{"compound": "(110)-oriented Al5Rh4Ti surface", "space_group": "P4/mmm", "system": "4.2 Å thick", "method": "r²SCAN", "DOS within ~0.2 eV of EF [states/eV per atom]": 0.668}
{"compound": "(11-20)-oriented As2CrLa surface", "space_group": "R-3m", "system": "6.0 Å thick", "method": "WC", "DOS within ~0.2 eV of EF [states/eV per atom]": 0.677, "spin polarization near the Fermi level [%]": 55.65, "highest spin moment of any atom [μB]": 3.712}
{"compound": "(11-20)-oriented MoNi2Si3 surface", "space_group": "R3m", "system": "5.6 Å thick", "method": "r²SCAN", "DOS within ~0.2 eV of EF [states/eV per atom]": 0.698}
{"compound": "(110)-oriented AlCr surface", "space_group": "Imma", "system": "3.7 Å thick", "method": "TASK", "DOS within ~0.2 eV of EF [states/eV per atom]": 0.663}
{"compound": "MoS10Ta2W2", "space_group": "Cm", "system": "2D sheet, 2-layer-thick film", "method": "r²SCAN+D3(BJ)", "DOS within ~0.2 eV of EF [states/eV per atom]": 0.239}
{"compound": "Au4Ca5Pd", "system": "film, in (110) orientation,, approximately 8 Å thick", "method": "HSEsol", "DOS within ~0.2 eV of EF [states/eV per atom]": 0.463}
{"compound": "(11-20)-oriented In3Te2 surface", "space_group": "R-3m", "system": "8.6 Å thick", "method": "r²SCAN", "DOS within ~0.2 eV of EF [states/eV per atom]": 0.364}
{"compound": "(11-20)-oriented Au2Pt surface", "space_group": "P-3m1", "system": "4.3 Å thick", "method": "vdW-DF2", "DOS within ~0.2 eV of EF [states/eV per atom]": 0.799}
{"compound": "CoH6LaSr", "space_group": "F-43m", "method": "r²SCAN", "DOS within ~0.2 eV of EF [states/eV per atom]": 0.061, "spin polarization near the Fermi level [%]": -36.27, "highest spin moment of any atom [μB]": 1.357}
{"compound": "MgLaRu", "space_group": "P-62m", "system": "(10-10) surface, 6.3 Å film", "method": "r²SCAN", "DOS within ~0.2 eV of EF [states/eV per atom]": 0.597}
{"compound": "Ni6Se2Sn", "space_group": "I4mm", "method": "HSE", "DOS within ~0.2 eV of EF [states/eV per atom]": 0.396}
{"compound": "(100)-oriented AlHf4P surface", "space_group": "I422", "system": "16.3 Å thick", "method": "HSE", "DOS within ~0.2 eV of EF [states/eV per atom]": 0.325}